With PBEsol, we obtain for La1 N2 O1 Ta1 (#26) a bulk elastic modulus of 185 GPa. Calculations on O7 Sc2 Ti2 (#12) with PET-OMAD-S (machine-learned potential) yield a bulk elastic modulus of 138 GPa. Calculations on CsNaS (R-3m) with PBEsol yield a bulk elastic modulus of 14 GPa. Calculations on Cd1 Mg2 S1 Se3 Zn1 (#38) with PBEsol yield a bulk elastic modulus of 55 GPa.